Simulation summary

formula	case	theory	remark	ε(+2/+1) − E_VBM, GaN [eV]	ε(+1/0) − E_VBM, GaN [eV]
an N vacancy with added H near the interface of Si3N4 on the polar faces of GaN	1.5 Å into the amorphous Si3N4 from interface 1, the Ga face, (0001), of GaN against Si3N4	HISS	one site in one model; a metastable level in HSE06; the passivant doesn't stay bonded at the defect; the defect moves or rebonds away from this site; the same calculation in HSE06 missed its lab check	2.71	1.43